| Crystal | Theory | Trap depth of the first electron [eV] | Vertical trap depth of the first electron [eV] | Binding energy E_bind [eV] |
|---|---|---|---|---|
| threefold vacancy beside Si in polar HfO2 at Δμ(O) = −4.5 eV | VASP (PBEsol, Makov-Payne) | 1.32 | 2.65 | 1.06 |